Simulation summary

compound & space group & method & crystal density [g/cm3] & mean nearest-neighbour distance [Å] & measured \\
\hline
ZnSnAs2 & Pmm2 & DFT (r2SCAN) & 5.490 & 2.502 & ZnSnAs2 (chalcopyrite, I-42d): density = 5.53 g/cm³ (pycnometric) \\